Simulation summary

At the r²SCAN on r²SCAN+rVV10 geometries level, an F atom (bonded to C; F-C 1.40 Å; one of 2 alike) of intact adsorbed hexafluorobutadiene on bare GaAs(110) (coverage 0.74 per nm²) shows a ground-state Bader charge of F of -0.68 e, a final-state partial charge on F from Bader analysis, including the charge of the core hole of 0.02 e, an adsorbate's uptake of Bader electrons in response to core ionisation (overstates the charge transfer) of 0.26 and a spread of the F 1s initial-state shifts across like atoms (highest minus lowest) of 0.06 eV. According to r²SCAN on r²SCAN+rVV10 geometries, an F atom (in F2S; bonded to S; F-S 1.54 Å) of reacted SF6 (split into F2S (on N) and 4 × F (on Si)) on pristine β-Si$_{3}$N$_{4}$(0001) (coverage 0.67 per nm²) (remark: the surface is metastable, as it has a lower form; other products may be lower) has a ground-state Bader charge of F of -0.70 e, a final-state partial charge on F from Bader analysis, including the charge of the core hole of 0.02 e and an adsorbate's uptake of Bader electrons in response to core ionisation (overstates the charge transfer) of 0.50. According to r²SCAN on r²SCAN+rVV10 geometries, an F atom (bonded to C; F-C 1.37 Å) of intact adsorbed hexafluorobutadiene on clean MgO(100) surface (coverage 0.71 per nm²) (remark: at best metastable, as a reacted form is lower) has a ground-state Bader charge of F of -0.65 e, a final-state partial charge on F from Bader analysis, including the charge of the core hole of 0.06 e and an adsorbate's uptake of Bader electrons in response to core ionisation (overstates the charge transfer) of 0.15. According to r²SCAN on r²SCAN+rVV10 geometries, an F atom (in C4F3; bonded to C; F-C 1.33 Å) of reacted hexafluorobutadiene (split into 3 × F (on La) and C4F3 (on La and O)) on bare hexagonal La2O3(0001) (coverage 0.83 per nm²) (remark: other products may be lower; a little less sure, as it converged slowly) has a final-state partial charge on F from Bader analysis, including the charge of the core hole of 0.06 e and an adsorbate's uptake of Bader electrons in response to core ionisation (overstates the charge transfer) of 0.30. At the r²SCAN level, an added F atom (bonded to 2 Hf at 2.14 Å and 1 Ti at 2.17 Å; 2.0 Å into the amorphous HfO2 from the electrode's outer plane) at F on O's site (2.0 Å into the amorphous HfO2 from the electrode's outer plane) in a stack of HfO$_{2}$ (amorphous) contacted on both sides by TiN(001) (remark: one small model of the interface; the stack has a lower, rebuilt form) shows a ground-state Bader charge of F of -0.81 e and an electron gain Δn at the core-hole site (bands within ~1 eV of E$_{F}$) of 0.00. At the r²SCAN on r²SCAN+rVV10 geometries level, an F atom (bonded to C; one of 3 alike) of intact adsorbed CF3 on (0001) surface of ruthenium with every fcc hollow occupied by one hydrogen atom (coverage 0.99 per nm²) (remark: at best metastable, as a reacted form is lower) shows a ground-state Bader charge of F of -0.68 e, a final-state partial charge on F from Bader analysis, including the charge of the core hole of 0.03 e and an adsorbate's uptake of Bader electrons in response to core ionisation (overstates the charge transfer) of 0.43. At the r²SCAN on r²SCAN+rVV10 geometries level, an F atom (bonded to Cl, and to Zr of the surface; one of 2 alike) of intact adsorbed ClF3 on bare monoclinic ZrO2(-111) (coverage 0.75 per nm²) (remark: at best metastable, as a reacted form is lower) shows a ground-state Bader charge of F of -0.55 e and a spread of the F 1s initial-state shifts across like atoms (highest minus lowest) of 0.31 eV. According to r²SCAN on r²SCAN+rVV10 geometries, an F atom (bonded to C; F-C 1.35 Å) of intact adsorbed hexafluorobutadiene on amorphous Al2O3 with 7.2 F per nm² (coverage 0.90 per nm²) (remark: one small patch, and a learned potential made the glass; the surface is metastable, as it has a lower form) has a ground-state Bader charge of F of -0.64 e, a final-state partial charge on F from Bader analysis, including the charge of the core hole of 0.07 e and an adsorbate's uptake of Bader electrons in response to core ionisation (overstates the charge transfer) of 0.05. At the r²SCAN on r²SCAN+rVV10 geometries level, an F atom (bonded to Ta; F-Ta 1.85 Å) of intact adsorbed TaF5 on Si(100)-(2×1) slab with one OH at the same end of every dimer in a row and one H at the opposite end (coverage 0.85 per nm²) (remark: the surface is metastable, as it has a lower form) shows a ground-state Bader charge of F of -0.62 e. At the r²SCAN on r²SCAN+rVV10 geometries level, an F atom (bonded to In of the surface) of reacted ClF3 (split into ClF2 (on In and O) and F (on In)) on bare bixbyite In2O3(111) (coverage 0.56 per nm²) (remark: other products may be lower) shows a ground-state Bader charge of F of -0.68 e, a final-state partial charge on F from Bader analysis, including the charge of the core hole of -0.01 e and an adsorbate's uptake of Bader electrons in response to core ionisation (overstates the charge transfer) of 0.26. According to r²SCAN on r²SCAN+rVV10 geometries, an F atom (bonded to Ta; 4.4 Å above the adsorbate-free surface's top heavy atom) of intact adsorbed TaF5 on clean (111) surface of iridium (coverage 0.98 per nm²) has a ground-state Bader charge of F of -0.60 e. According to r²SCAN, an additional F atom in a-TaC (in one cell, at the highest saddle of the easiest endless path, with nearby atoms Ta 2.13, Ta 2.16, C 2.27, Ta 2.27, C 2.32, Ta 2.34, Ta 2.67 Å away) (remark: a learned potential made the glass) has a F Bader charge of -0.84 e, a partial atomic volume Ω_F (rough estimate) of 7.1 Å^3 and a greatest distance moved by a host atom (one of the carbon atoms) of 0.32 Å. At the r²SCAN on r²SCAN+rVV10 geometries level, an F atom (bonded to 2 Hf of the surface; F-surface Hf 2.04 to 2.53 Å) of the adsorbed product of the step WF5* → WF4* + F* (earlier: WF6 dissociates at its bond to F) on clean ($\bar{1}$11)-oriented monoclinic HfO$_{2}$ surface (coverage 0.76 per nm²) (remark: the product may have lower forms) shows a ground-state Bader charge of F of -0.76 e, a final-state partial charge on F from Bader analysis, including the charge of the core hole of -0.01 e and an adsorbate's uptake of Bader electrons in response to core ionisation (overstates the charge transfer) of 0.24. At the r²SCAN level, F trapped at a vacancy in Hf (P63/mmc) (F next to 3 Hf) shows a Bader charge on F of -0.85 e and a F Bader volume of 11.5 Å^3. According to r²SCAN, F interstitial migration in Os (P6$_{3}$/mmc) (at the highest saddle for diffusion along [001], F next to 6 Os) has a Bader charge on F of -0.77 e and a F Bader volume of 6.5 Å^3. According to r²SCAN on r²SCAN+rVV10 geometries, an F atom (in ClF, which has no bond to the surface; bonded to Cl) of reacted ClF3 (split into ClF2 (with no bond to the surface) and F (on H)) on AlN(0001) with 75% NH$_{2}$ and 25% NH$_{3}$ on the top-layer Al sites (coverage 1.00 per nm²) (remark: the slab has an unscreened polarization field; other products may be lower; less sure, as electrons probably drifted into a level that the hole pulls down) has a final-state partial charge on F from Bader analysis, including the charge of the core hole of 0.08 e and an adsorbate's uptake of Bader electrons in response to core ionisation (overstates the charge transfer) of 0.16.